S substituting for As (site 1 of 2) in Al3PAsSb (space group P3m1) (1 in 8) was studied in HSE06 hybrid DFT (remark: doubtful), where its calculated widest band gap in the vicinity of the Fermi level equals 0.573 eV. The (010) surface of TiMo$_3$ intermetallic (space group Cmmm) (t$_{film}$ = 9.0 Å) was studied in DFT-LDA (remark: doubtful: it includes the strain energy of another functional's geometry), where its surface energy σ equals 3.02 J m-2. Within DFT (PBEsol), a neutral interstitial H atom (H$_{i}$) in zirconium tin antimonide Zr$_5$SnSb$_2$ (space group C2/c) (32 atoms/cell) is found to have a DOS within ~0.4 eV of E$_F$ of 0.748 states/eV per atom. The (001) surface of copper zirconium telluride Cu$_2$ZrTe$_3$ (space group C2/m) (t$_{film}$ = 7.1 Å) was studied in r2SCAN meta-GGA, where its surface energy σ equals 0.34 J m-2. RhPt2Al4 (space group R-3m) was studied in DFT (PBEsol) (remark: without LO-TO splitting), where its top zone-centre optical mode equals 357 cm^-1. Within MS-B86bl, a neutral Nb vacancy in ZrTa2NbN4 (space group P-6m2) (32-atom cell) is found to have a DOS within ~0.4 eV of E$_F$ of 0.330 states/eV per atom. The (100) surface of MnAuZn$_2$ intermetallic (space group I$\bar{4}$m2) (t$_{film}$ = 8.0 Å) was studied in PBEsol+DMFT, where its maximum dynamically screened moment of a d shell in the paramagnetic state equals 3.796 μ_B and its largest unscreened (instantaneous) d-shell local moment equals 3.860 μ_B. Within r2SCAN+rVV10, Br substituting for S in Fe2SSe (space group P4mm) (1 in 8) (remark: doubtful: the cells may be in different spin or electronic states, so their differences needn't come from the stated change) is found to have an average distance from the dopant site to its 4 nearest neighbors of 2.636 Å. Within DFT (PBEsol), Cs$_2$PtF$_4$Cl$_2$(100) (space group I4/mmm) (t$_{film}$ = 10.4 Å) is found to have a VBM depth below vacuum of 6.61 eV. Within BLYP+D3, InAl$_4$As$_3$Sb$_2$(010) (space group Cm) (t$_{film}$ = 8.4 Å) (remark: doubtful: it includes the strain energy of another functional's geometry) is found to have a surface energy σ of 0.76 J m-2. Within vdW-DF3-opt1, the (110) surface of WRu$_2$Zn intermetallic (space group P4/mmm) (t$_{film}$ = 4.3 Å) (remark: doubtful: it includes the strain energy of another functional's geometry) is found to have a surface energy σ of 2.54 J m-2. Within r2SCAN meta-GGA, a film, in (101) orientation, of CaCu$_4$Zn$_2$ intermetallic (slab thickness of about 8 Å, indexed in the ordered cell, Cu atoms nearest the surface replaced with Mn) is found to have a net spin moment of 1.21 μB per atom. Within DFT (PBEsol), In substituting for Co in Co2ZrSi2 (space group I4/mmm) (10% In) is found to have a DOS within ~0.4 eV of E$_F$ of 0.613 states/eV per atom. Co$_4$FePtNi$_{12}$ intermetallic (space group P$\bar{1}$) was studied in HSE06 hybrid DFT, where its net spin moment equals 1.16 μB per atom. Within r2SCAN meta-GGA, substitutional Ga on the Ge site (GaGe) (8-fold site) in strontium germanide Sr$_5$Ge$_3$ (space group I4/mcm) (site fraction 1/12) is found to have a substitution energy E$_{sub}$ of 0.97 eV. In$_{12}$C$_2$PN$_3$ (space group P1) was studied in PET-MAD-S 1.6 (machine-learned potential), where its E$_{form}$ equals 0.32 eV per atom.